Calculated properties

RhAl in Pm-3m, Sn on Rh's site by RPBE on r2SCAN geometries (remark: not checked against measurements; may not be converged with the cell's size) -> solution energy (against bulk Sn and bulk Rh) 4.71 eV
Ti in P63/mmc, substitutional sodium (Na(Ti)) by optB86b-vdW on r2SCAN geometries (remark: not checked against measurements) -> solution energy (against bulk Na) 2.36 eV
an extra Ag atom in amorphous Ta2O5, charge -1, Fermi level at mid-gap, mean over cells' lowest sites by HSE06 on r2SCAN geometries (remark: not checked against measurements; a learned potential made the glass; the glass settled further in some cells; charge or spin leaves the guest in some cells) -> solution energy (against a free Ag atom) 1.57 eV
glassy As2Se3, one CH4 molecule, energetically preferred site in one glass model, centered 2.57 Å from the nearest atom of the unperturbed network, closest approach H–Se at 2.80 Å by rev-vdW-DF2 on r2SCAN+rVV10 geometries (remark: not checked against measurements; a learned potential made the glass) -> solution energy (from the free gas, negative if bound) -0.02 eV
interstitial Sn in amorphous Ru50Zr50, atom relaxed after insertion at the largest voids, unweighted mean over sites by RPBE on r2SCAN geometries (remark: not checked against measurements; a learned potential made the glass) -> solution energy (against bulk Sn) -0.24 eV
extra Co atom in OSG (SiCOH) in which one quarter of the bridges are CH2, total cell charge 0, mean over cells of the lowest-energy site by r2SCAN+rVV10 on r2SCAN geometries (remark: not checked against measurements; the glass is a bond-switching model) -> solution energy (against bulk Co) 3.05 eV, solution energy (against a free Co atom) -1.84 eV
Ta2N in P-31m, Na on Ta's site by r²SCAN (remark: not checked against measurements) -> solution energy (against bulk Na and bulk Ta) 2.32 eV
niobium nitride NbN in P-6m2, zirconium on the niobium site (Zr(Nb)) by RPBE on r2SCAN geometries (remark: not checked against measurements) -> solution energy (against bulk Zr and bulk Nb) -0.29 eV
interstitial Ag in amorphous HfO2, q = +2 e, Fermi level in mid-gap, arithmetic mean over the global-minimum sites of the cells by PBEsol on r2SCAN geometries (remark: not checked against measurements; a learned potential made the glass; charge or spin leaves the guest in some cells; the glass settled further in some cells) -> solution energy (against bulk Ag) 3.15 eV, solution energy (against a free Ag atom) 0.07 eV
interstitial Ni in amorphous Y2O3, total cell charge 0, mean over cells of the lowest-energy site by PBEsol on r2SCAN geometries (remark: not checked against measurements; a learned potential made the glass; the glass settled further in some cells) -> solution energy (against bulk Ni) 1.22 eV, solution energy (against a free Ni atom) -4.24 eV
WN in Pm-3m, C trapped at a vacancy of W, C next to 5 W, including the vacancy's formation, C taken from CH4 with release of H2, removed W referred to the pure element by RPBE on rescaled r2SCAN geometries (remark: not checked against measurements) -> solution energy (without zero-point energy) 4.39 eV, solution energy (with zero-point energy from r2SCAN) 3.87 eV
ZrC in Fm-3m, B trapped at a vacancy of C, B next to 6 Zr, including the vacancy's formation, B taken from α-rhombohedral B, removed C referred to the pure element by r²SCAN (remark: not checked against measurements) -> solution energy (without zero-point energy) 1.29 eV
Mo3Si in Pm-3n, Mn on Mo's site by RPBE on r2SCAN geometries (remark: not checked against measurements) -> solution energy (against bulk Mn and bulk Mo) 0.47 eV
TiSi2 in Cmcm, Ag on Ti's site by optB86b-vdW on r2SCAN geometries (remark: not checked against measurements) -> solution energy (against bulk Ag and bulk Ti) 4.43 eV
palladium silicide Pd2Si in P-62m, germanium on the palladium site (Ge(Pd)), most stable of the symmetry-inequivalent sites, chemical-potential limits from the pure elements or the onset of spontaneous vacancies, other compounds neglected by r²SCAN (remark: not checked against measurements) -> solution energy (Pd-rich, Ge from bulk Ge) 2.05 eV, solution energy (Si-rich, Ge from bulk Ge) 1.01 eV
RuSi in Pm-3m, Sn on Si's site, rich limits set by the pure elements or spontaneous vacancies, ignoring other compounds by optB86b-vdW on r2SCAN geometries (remark: not checked against measurements) -> solution energy (Ru-rich, Sn from bulk Sn) 1.57 eV, solution energy (Si-rich, Sn from bulk Sn) 2.18 eV